r²SCAN+rVV10 + SOC predicts that zirconium atom replacing molybdenum in a free-standing 2H-MoTe₂ monolayer (remark: its spin or shape changed in this method; such values missed their lab check) has a transition level ε(1+/0) measured from the VBM of -0.24 eV, a donor ionization energy (1+/0) of 1.27 eV, a (+1/0) charge transition level relative to the vacuum level of -5.18 eV, an acceptor ionization energy (0/1-) of 0.35 eV, a transition level ε(0/1-) measured down from the CBM of 0.69 eV and a (0/-1) charge transition level relative to the vacuum level of -4.60 eV. r²SCAN+rVV10 predicts that wurtzite GaN alloyed with Zn and Si at 16.7% and 16.7% of the cation sites, respectively ((0001) growth plane, +2% biaxial strain, one quasi-random Ga₃₂Zn₈Si₈N₄₈ simulation cell, free of domain walls) (remark: not checked against measurements) has a second-order elastic constant C11 of 319 GPa, a second-order elastic constant C12 of 104 GPa, a second-order elastic constant C13 of 93 GPa, a second-order elastic constant C33 of 355 GPa and a second-order elastic constant C44 of 98 GPa. r2SCAN gives the interstitial C-C pair in cubic Mo (Im3̄m, no. 229) (108 atoms in the defect-free supercell) (remark: not checked against measurements; the interaction reaches far, so further shells and periodic images may matter) an E_bind for the most energetically favourable geometry found (positive if bound) of 0.365 eV. rev-vdW-DF2 gives the band of the O-H stretch of hydrogen-bonded OH bonded to Si (one mode per cell) at the reacting site before the step O-H* + O-MoCl4* → (O)2MoCl3* + HCl (earlier: MoCl5 binds at O-H and loses Cl as HCl) on a-SiO₂ terminated by OH at an areal density of 4.1 nm⁻² (1.5 nm² per periodic cell) (remark: one small patch, and a learned potential made the glass) a bond length averaged over the stretching bonds of 0.980 Å. HSE06 ΔSCF on r²SCAN+rVV10 geometries predicts that an F atom (bonded to W; accepting an H bond from O; one of 4 alike) of intact adsorbed WF6 on InGaZnO₄ (amorphous, 6.9 surface OH per nm²) (surface coverage 0.86 nm⁻²) (remark: not checked against measurements; one small patch, and a learned potential made the glass; the surface is metastable, as it has a lower form; a bond of the surface opens) has a F 1s binding energy shift relative to F bonded to W in gas-phase WF₆ of -3.53 eV. transition-state theory on rev-vdW-DF2//r²SCAN+rVV10 gives the reaction O-H* + Hf(NMe2)4 → O-Hf(NMe2)3* + HNMe2 (Hf(NMe2)4 = tetrakis(dimethylamido)hafnium) at a full inhibitor layer of trimethoxy(propyl)silane (bound by Si(nPr)(OMe)3 + H* → SiC5H13O2* + CH4O; 1.8 per nm²), less one molecule per cell, on TiN(111) with θ(O) = 1 at the next N sites and θ(H) = 1/3 on top of the O (lateral cell area 1.62 nm², under 10 Pa of gas) (remark: not checked against measurements; an upper limit; other bonds change too; with estimated vibrations) a common logarithm of the net per-site reaction rate in s⁻¹ at 150 °C, competition from other reactions ignored of 4.1, a common logarithm of the net per-site reaction rate in s⁻¹ at 250 °C, competition from other reactions ignored of 4.1 and a common logarithm of the net per-site reaction rate in s⁻¹ at 350 °C, competition from other reactions ignored of 4.0. HSE06 on r²SCAN geometries gives an In atom (bonded to 6 O at 2.11 to 2.47 Å) in amorphous In-Zn oxide (In:Zn = 1:1) (defect-free, quenched sample 3) (remark: such values missed their lab check, which had only other elements; a learned potential made the glass) a quadrupole coupling constant C_Q of ¹¹⁵In of 110 MHz. B2GP-PLYP-D3(BJ)//ωB97X-D3(BJ) predicts that the gas-phase dissociative electron attachment e⁻ + BCl2(dmp) → BCl2⁻ + dmp (dmp: 3-dimethylaminopropyl) (remark: not checked against measurements) has a 0 K thermochemical limit for the reaction of 4.12 eV. PBEsol on r²SCAN+rVV10 geometries gives a free-standing Hf₀.₅Zr₀.₅O₂ slab (parent phase: monoclinic P21/c, orientation: (001), cation layers: 6) (Hf and Zr on alternating planes, each surface covered with 3 H₂O per 27 Å² cell) (remark: not checked against measurements) an energy with respect to the bulk monoclinic (P21/c) phase and isolated H₂O at 0 K of -143.5 meV per cation and a polymorph energy of the bulk from which the slab was cut, measured from the monoclinic (P21/c) bulk of 0.1 meV per cation. PBEsol + dilute-defect thermodynamics gives orthorhombic ZrSi₂ (Cmcm, no. 63) (0.2 at% Zr above stoichiometry) (remark: the same calculation in r2SCAN missed its lab check on diffusion in compounds) a total effective barrier to diffusion via V_Si in the a direction at 300 °C, formation and migration included of 1.39 eV and a Q_eff (E_f + E_m) for diffusion via Si interstitials, ∥ a, 300 °C of 4.89 eV. RPBE at r²SCAN's lattice predicts that O on N's site next to interstitial H in wurtzite AlN (P63mc) (charge 0, Cs symmetry, local vibrational mode: the 3rd highest of 3) has an ω_harm of 1258 cm^-1. HISS gives an O vacancy with added 2 H near the interface of amorphous Al2O3 on amorphous InGaZnO4 (1.2 Å into the amorphous Al2O3 from interface 1) (remark: one site in one model; a metastable level in HSE06; the passivant doesn't stay bonded at the defect; includes a wider rearrangement of the stack; its depth differs with its charge; the same calculation in HSE06 missed its lab check) an E(+3/+2) − E_V, with E_V of amorphous InGaZnO₄ of 2.34 eV. r²SCAN-D4/SMD//B3LYP-D4 with no outer waters gives the aqueous conversion of [Sr(C2H6O7P2)(H2O)5] (square antiprismatic, singlet, ligand bound by 1 alcohol OH and 2 phosphoryl O, protonated at coordinated alcohol O and phosphoryl O ×2) to [Sr(C2H6O7P2)(H2O)6] (dodecahedral, singlet, ligand bound by 1 alcohol OH and 1 phosphoryl O, protonated at coordinated alcohol O and phosphoryl O ×2) (balanced by liquid water; ligand, in any protonation state: 1-hydroxyethane-1,1-diphosphonate) (remark: not checked against measurements) a standard Gibbs energy change (ΔG°, 25 °C) of 13.2 kJ mol⁻¹. HSE06-D3//r²SCAN+rVV10 gives trisilylamine adsorbed on 4H-SiC(0001), with one H on each top Si atom (coverage 1.02 per nm², intact) (remark: not checked against measurements) an adsorption energy, defined as E(adsorbate/surface) − E(surface) − E(free adsorbate) of -0.56 eV. CCSD(T)//PBE0-D3(BJ) gives the gas-phase reaction [GaH2(OEt)]2 → 2 GaH2(OEt) (remark: not checked against measurements) an enthalpy of dissociation at 298 K of 198.0 kJ mol⁻¹. ωB97M-V//ωB97X-D3(BJ) predicts that the gas-phase dissociation LaMe2⁻ → LaMe + CH3⁻ (remark: not checked against measurements) has a 0 K dissociation energy of 3.26 eV. r²SCAN+rVV10 gives a C atom (bonded to H, O and C, and to 2 Ru of the surface) of intact adsorbed MeCHO on pristine Ru(0001) (surface coverage 0.99 nm⁻²) (remark: at best metastable, as a reacted form is lower) a C-H bond distance of 1.21 Å, a C-O bond distance of 1.35 Å, a carbon–carbon bond length of 1.51 Å, a minimum C–Ru bond distance to the substrate of 2.18 Å, a longest C–Ru(surf) bond length of 2.23 Å and a vertical position with respect to the top non-H surface atom prior to adsorption of 1.8 Å. transition-state theory on rev-vdW-DF2//r²SCAN+rVV10 gives the reaction Ge2H6(g) → GeH3* + GeH3* (dissociative adsorption; GeH3 goes to the Si atom and GeH3 to the P atom) at the two atoms of one dimer (bare Si and bare P) on otherwise H-terminated Si(001)-(2×1) (in-plane supercell area 2.36 nm²) (remark: r2SCAN+rVV10 missed its lab check on barriers) a log10 k (s⁻¹) for barrier crossing from the adsorbed state, 800 °C of 10.2 and a log10 k (s⁻¹) for barrier crossing from the adsorbed state, 1000 °C of 10.6. RPBE + harmonic transition-state theory on rescaled r²SCAN geometries and vibrations gives O migration by the interstitial mechanism in Nb (Im-3m) (under 1 bar each of H2O and H2, as if the solution stayed dilute and no compound formed) (remark: the same calculation in r2SCAN missed its lab check on diffusivities; beyond the dilute limit, so only a formal value) a log10 permeability in atoms/(m·s) at 100 °C of 23.8, a log10 permeability in atoms/(m·s) at 400 °C of 22.3 and a log10 permeability in atoms/(m·s) at 800 °C of 21.7. r²SCAN on r²SCAN+rVV10 geometries gives a freestanding (100)-oriented nonpolar Pbcn HfO₂ thin film with a thickness of 6 cation layers (Miller indices referred to a 4.9 × 5.7 × 5.2 Å cell, NH substituted for O, 1 per 30 Å² surface cell on each side) (remark: not checked against measurements) a surface energy γ (mean of both faces, relative to the crystal and free NH3 and H2O at 0 K) of 2.85 J m-2, an E − E_ref (ref.: bulk monoclinic P21/c with isolated NH₃ and H₂O at 0 K) of 973.5 meV per cation, a polymorph energy of the bulk from which the slab was cut, measured from the monoclinic (P21/c) bulk of 92.7 meV per cation and a reaction energy ΔE per replacement of O with NH on the pristine film, consuming NH₃ and releasing H₂O (negative if favourable) of 1.362 eV. r²SCAN+rVV10 gives a shorted SrRuO₃(001)/BaTiO₃(001)/SrRuO₃(001) MFM stack (tetragonal P4mm ferroelectric, SrO electrode termination) (film: 17 cation layers, termination: TiO₂, biaxial strain: -2.2%, electrodes: SrRuO₃ (cubic perovskite) strained to the film, model: abrupt single-domain, layer order: interface to interface in the direction of P) (remark: not checked against measurements) an out-of-plane polar cation–anion displacement in cation layer 13 of 0.16 Å, an out-of-plane polar cation–anion displacement in cation layer 14 of 0.14 Å, an out-of-plane polar cation–anion displacement in cation layer 15 of 0.16 Å, an out-of-plane polar cation–anion displacement in cation layer 16 of 0.14 Å and an out-of-plane polar cation–anion displacement in cation layer 17 of 0.12 Å. r2SCAN gives cubic Ir (Fm3̄m, no. 225) (stretched equally in all directions within (110), thickness unconstrained) a lowest phonon frequency at 4% biaxial strain (small-supercell wavevectors, translational modes excluded, negative if imaginary) of 2.40 THz and a lowest phonon frequency at 6% biaxial strain (small-supercell wavevectors, translational modes excluded, negative if imaginary) of 1.74 THz. r2SCAN predicts that Cu on In's site in bixbyite In2O3 (Ia-3) (S6-symmetric In site, charge +2) has a distance of the copper atom from its nominal lattice position of 0.00 Å. RPBE on r²SCAN+rVV10 geometries predicts that a zero-bias MIM junction of FE Hf₀.₅Zr₀.₅O₂(001) (Pca2_1) with W(110) on both sides (8 cation planes thick, ordered alloy, bcc W strained to fit the film, abrupt single-domain model, polarization counted from cubic fluorite, with Ti in place of all the outermost cations at its top interface, at the top electrode) (remark: the same calculation in r2SCAN+rVV10 missed its lab check; includes any change in the interface's bonding) has a switching-induced shift of the electron injection barrier (P away from minus toward the electrode) of -0.14 eV.